Computed values

splitting of surface-bound SiHCl3 into surface-bound SiCl3 and H on the Ni/Si-terminated (111) face of NiSi already carrying 2.6 adsorbed silicon atoms per square nanometer, A = 1.16 nm² by harmonic transition-state theory on r2SCAN+rVV10//rev-vdW-DF2 (remark: the same calculation in rev-vdW-DF2 missed its lab check on clean surfaces' barriers; may be too fast, as any rise to the separated fragments isn't counted) => log₁₀ of the forward rate constant kf (s⁻¹) at 200 °C 7.2, log₁₀ of the forward rate constant kf (s⁻¹) at 300 °C 8.0, log₁₀ of the forward rate constant kf (s⁻¹) at 400 °C 8.6, common logarithm of the reaction probability per molecule striking the surface from the gas at 300 °C -4.7
heavily Mo-doped ZnO (P6₃mc) at a doping level of 8.8×10²⁰ cm⁻³ (2.08% of Zn replaced), regularly spaced neutral dopants, constrained to the pristine r2SCAN cell, no SO coupling by r2SCAN meta-GGA (remark: not checked against measurements) => mean energy of the second-lowest minority-spin Mo d level in the conduction band (above the valence band edge) 3.22 eV, bottom of the second-lowest minority-spin Mo d level in the conduction band (above the valence band edge) 3.19 eV, top of the second-lowest minority-spin Mo d level in the conduction band (above the valence band edge) 3.49 eV, filling of the second-lowest minority-spin Mo d level in the conduction band 0.0 %, share on Mo of the second-lowest minority-spin Mo d level in the conduction band 71 %
erbium-doped ZrO2, monoclinic P21/c polymorph, 6.25% cation-site substitution, 1.56% of O sites vacant as compensation, polar-phase (001) in-plane lattice, ε∥ = -2%, this phase in its lowest-energy epitaxial orientation, single quasirandom Zr30Er2O63 supercell by DFT (PBEsol) (remark: not checked against measurements) => average low-frequency dielectric constant at constant strain 19.1, out-of-plane static dielectric constant (constant strain, long axis parallel to the film normal, twofold axis perpendicular to it) 16.5, orientationally averaged ε∞ 5.24, lowest eigenvalue of the clamped static dielectric tensor 16.3, intermediate principal static dielectric constant (strain-clamped) 20.0, largest principal static εr at constant strain 21.1
OH-terminated amorphous SiO2 (4.1 OH nm⁻²), reaction Mo(cht)(CO)3 → Mo(cht)(CO)2* + CO (Mo(cht)(CO)3 = tricarbonyl(cycloheptatriene)molybdenum) at a full inhibitor layer of (dimethylamino)trimethylsilane (bound by SiMe3(NMe2) + H* → SiC3H9* + C2H7N; 2.8 per nm²), less one molecule per cell,, 10 Pa gas pressure, 1.45 nm² cell by transition-state theory on HSE06-D3(BJ)//r2SCAN+rVV10 (remark: not checked against measurements; from a constrained structure, not a true saddle; one patch of a glass that a learned potential made; the slab has a lower form; with estimated vibrations) => Arrhenius activation energy at 250 °C, relative to the adsorbed state 2.04 eV, log10[k(250 °C)/s⁻¹] for the adsorbed precursor state reacting -6.9, log10 of the backward rate constant (s⁻¹) at 250 °C 6.0, log10 of the reaction probability per impingement at T = 250 °C -17.9
Hf(OEt)4 adsorbed on W(110), with half a layer of O in threefold hollows (2×1), non-dissociative adsorption, θ = 0.59 nm⁻² by r2SCAN+rVV10 => shortest Hf_ads–O_surf bond distance 2.16 Å, shortest O_ads–W_surf bond distance 2.07 Å, largest change in Hf-O bond length on adsorption 0.279 Å, largest change in C-O bond length on adsorption 0.047 Å, largest change in C-H bond length on adsorption 0.010 Å
the aqueous cleavage of the Si-Si bond of SiH-Si under the dimer of a nine-atom cage cut from Si(100) and capped with H (a cluster model of silicon) by OH⁻, 3 further explicit waters, etchant at 1 mol/L, associative path by PBE0-D3(BJ)/SMD//B3LYP-D4 (remark: this method missed its lab check) => Gibbs free energy of the reactant complex relative to the separated reactants at 25 °C 32.9 kJ mol⁻¹, Gibbs free energy of the first transition state (Si-O bond formation) relative to the separated reactants at 25 °C 54.3 kJ mol⁻¹, ΔG(INT1, adduct) at 25 °C relative to separated reactants 35.5 kJ mol⁻¹, Gibbs free energy of TS2 (Si–Si bond cleavage) relative to the separated reactants at 25 °C 54.0 kJ mol⁻¹, free energy of intermediate 2, with the bond cleaved and a new group on the centre, relative to the isolated reactants at 25 °C 35.8 kJ mol⁻¹, ΔG(TS3, H transfer) vs. separated reactants at 25 °C 37.9 kJ mol⁻¹
wurtzite AlN (#186), Ge_N center, total magnetization (μB): 2 for q = +1, 1 for q = 0 by r2SCAN meta-GGA (remark: such energies were too low in their lab check) => vertical photoluminescence energy for electron capture at charge +1 2.34 eV, optical ionization energy (vertical) for electron detrapping from charge 0 3.83 eV, Eem^vert (h⁺ capture, initial q = 0) 1.08 eV, vertical optical transition energy for hole ionization at q = +1 2.57 eV
diamond cubic Si, C_i–Au_Si, charge 0, spin 3/2, about Cs symmetry, nucleus: Si with 4 Si at 2.32 to 2.36 Å, 3.39 Å from the atom with the most spin, mean of 2 alike by DD-PBE0 on HSE06 geometries (remark: a state with opposed spins is lower; the ground state is unsure; the isotropic part lacks core polarization) => A_iso(²⁹Si) -12.7 MHz, axial spin-dipolar term b of the ²⁹Si A-tensor (A∥ = a_iso + 2b) -3.15 MHz